When a substitutional sulfur impurity at the oxygen site (S_O) in a sheet of Ge2O3 (1-in-18 replacement) is calculated with rMS-RPBEl (remark: doubtful), the electron affinity is 2.19 eV. We ran r²SCAN on the (11-20) face of Ti2RhNiSb2 (R3m) (4.2-Å-thick slab) and found that its electron affinity is 4.17 eV. When the (110) surface of NiTeO4 (Imma) (4.3 Å film) is calculated with r²SCAN (remark: not the ground state), the electron affinity is 5.03 eV. We ran OFR2 on the (001) face of Sc2GeTe4 (P-1) (19.2-Å-thick slab) and found that its electron affinity is 4.58 eV. When a two-dimensional (2D) nanosheet of Ga2TeS (C2/m) (1 monolayer) is calculated with LDA, the electron affinity is 4.35 eV. When the (10-10) face of Ga3As2Sb (P31m) (6.2-Å-thick slab) is calculated with LDA, the electron affinity is 4.77 eV. We ran HSE03 on the (100) face of Cs2VF4 (I4/mmm) (4.2-Å-thick slab) (remark: not the ground state) and found that its electron affinity is 0.81 eV. When the (11-20) face of CdZn2STe2 (P3m1) (6.4-Å-thick slab) is calculated with HSE12, the electron affinity is 3.29 eV. We ran LDA on the (100) face of Ca2AsH (P4/nmm) (4.4-Å-thick slab) and found that its electron affinity is 2.02 eV. We ran r²SCAN on the (101) face of MgIn2Po4 (I-42m) (5.7-Å-thick slab) and found that its electron affinity is 4.29 eV. We ran LDA+SOC on a sheet of YSiTe3 (P-31m) (2 layers) and found that its electron affinity is 4.95 eV. We ran HSE06 on the (101) face of AcOBr (P4/nmm) (11.1-Å-thick slab) and found that its electron affinity is 0.99 eV. We ran GAM on a two-dimensional (2D) nanosheet of SnZnS2 (remark: doubtful) and found that its electron affinity is 3.96 eV. When the (001) face of α-GaBr2 (Pnna) (15.0-Å-thick slab) is calculated with r²SCAN, the electron affinity is 3.42 eV. We ran r²SCAN on neutral tellurium on the selenium site (Te_Se) (site 2 of 4) in a sheet of Hf2PtSe4Te2 (27-atom host supercell) and found that its electron affinity is 4.61 eV. We ran r²SCAN on the (010) face of Sr2ZnNBi (P21/m) (8.4-Å-thick slab) and found that its electron affinity is 2.74 eV. We ran r²SCAN on the (010) face of TlF (Pmmn) (8.9-Å-thick slab) and found that its electron affinity is 2.43 eV. When the (010) face of LiC2HO2 (P-1) (9.4-Å-thick slab) is calculated with vdW-DF-C09, the electron affinity is 3.72 eV. When the (110) face of CdPo (F-43m) (7.1-Å-thick slab) is calculated with HSE06, the electron affinity is 3.75 eV. We ran HISS on a film, in (110) orientation, of CaSnO3 (ca. 12 Å thick, in the ordered crystal's own setting, outermost Ca sites occupied by Sr) (remark: doubtful: the cells may differ in a second way, such as a distortion that only some of them made, so their differences needn't come from the stated change) and found that its electron affinity is 2.56 eV. We ran SCAN+rVV10 on the (0001) face of AcAt3 (P63/m) (4.9-Å-thick slab) and found that its electron affinity is 3.06 eV. When the (101) face of Pb2SSe (P4/nmm) (12.3-Å-thick slab) is calculated with r²SCAN, the electron affinity is 3.72 eV. We ran HSE06 on the (11-20) face of GaAl3As2Sb2 (P3m1) (4.2-Å-thick slab) and found that its electron affinity is 3.58 eV. We ran revTPSS on the (110) face of NaSrAs (F-43m) (12.6-Å-thick slab) and found that its electron affinity is 2.58 eV. When the (100) face of Cd4HgSe5 (I-4m2) (6.5-Å-thick slab) is calculated with GGA-PBEsol, the electron affinity is 4.29 eV. When the (11-20) face of KRhSe2 (R3m) (5.7-Å-thick slab) is calculated with WC, the electron affinity is 3.21 eV. When the (010) face of Ba5Bi2O2 (C2/m) (8.3-Å-thick slab) is calculated with HISS, the electron affinity is 2.21 eV. When a (001) film of Ni2PtF8 (about 8 Å thick (on the ordered crystal's own axes)) is calculated with AM05 (remark: not the ground state), the electron affinity is 6.37 eV. We ran r²SCAN on the (11-20) surface of Ca2AuO2Br (R-3m) (9.4 Å film) and found that its electron affinity is 1.75 eV. When the (10-10) face of SrThCl6 (R-3) (9.8-Å-thick slab) is calculated with r²SCAN, the electron affinity is 4.05 eV. We ran rev-vdW-DF2 on a two-dimensional (2D) nanosheet of SnGeSSe (P21/m) (2-layer-thick film) and found that its electron affinity is 4.04 eV. We ran HSE06 on the (100) surface of Mg2CdZnSe4 (I-42m) (14.8 Å film) and found that its electron affinity is 5.15 eV.